Calculated properties

We ran PET-OMat-S (machine-learned potential) on CuAg5Sn2Sb2 in No. 6 and found that its formation enthalpy is 0.05 eV/atom. We ran MS0 on a V_Te (q = 0) center (site 4 of 4) in InSb4Te7 in No. 164 (36-atom supercell, elemental reference states) (remark: doubtful: it includes the strain energy of another functional's geometry) and found that its formation enthalpy is 1.40 eV. When the (001) surface of AgSnMnTe3 in P21/m (9.3 Å film) is calculated with hybrid DFT (HSE06), the computed bandgap energy is 0.00 eV. When Sr2SbBr in No. 141 is calculated with hybrid DFT (HSE06), the cell volume per atom is 36.8 Å^3/atom. When TiNi4Al5 in No. 123 is calculated with DFT (r2SCAN), the formation enthalpy is -0.64 eV/atom. We ran r²SCAN-L on a neutral Rh vacancy (next to 8 Rh and 4 Zn) in IrRh6Zn in P4/mmm (32-atom cell) and found that its N(E) within ~0.4 eV of EF is 1.131 states/eV per atom. We ran hybrid DFT (HSE06) on TaCrMo4 in No. 10 and found that its computed bandgap energy is 0.00 eV. We ran DFT (PBEsol) on the Nb2Co3Zn2 (0001) surface in No. 166 (19.0 Å thin film) and found that its N(E) within ~0.2 eV of EF is 0.539 states/eV per atom, its degree of spin polarisation around EF is 18.22 % and its largest local magnetic moment (spin contribution) is 0.848 μB. We ran hybrid DFT (HSE06) on the Ga2Al3P3Sb2 (010) surface in No. 44 (10.1 Å thin film) and found that its E_vac − E_CBM is 4.25 eV. When a neutral S-on-Se antisite (site 3 of 7) in Sn2Pt3S3Se7 in P3m1 (45-atom cell, from the pure elements) is calculated with DFT (r2SCAN) (remark: doubtful: it includes the strain energy of another functional's geometry), the formation enthalpy is -0.23 eV. We ran r²SCAN+rVV10 on Si substituting for P (4-fold site) in Na3Ca3AlP4 in P63mc (1 in 16) and found that its total spin moment ms of the cell is 0.963 μB and its largest local magnetic moment (spin contribution) is 0.243 μB. We ran BEEF-vdW on SrNa2Se2 in P-3m1 and found that its computed bandgap energy is 2.44 eV.